DFT results

ordered SrZr₀.₅Ti₀.₅O₃ (P4/mbm) by PW91 (remark: doubtful) → m_e* 0.66 m0
ordered ZrSTe₀.₅Se₀.₅ (P3m1) by PBE+D3(BJ) → theoretical density 5.197 g/cc, mean nearest-neighbour distance 2.631 Å, lattice parameter a 3.715 Å, unit-cell parameter c 24.23 Å, mean distance between the zirconium site and the 6 closest atoms 2.674 Å